DFT results

HSE06 gives Au replacing Cu (AuCu) in LaCu4Ga in F-43m (on 1 of 16 sublattice sites) a substitution energy of -0.50 eV.